According to r2SCAN, P substituting for Mo at the (103)[010] symmetric tilt grain boundary in C11b MoSi2 (one solute atom per 0.99 nm²) (remark: not checked against measurements) has an energy change on moving the solute from a substitutional site in bulk MoSi2 to the most stable segregation site of -1.40 eV.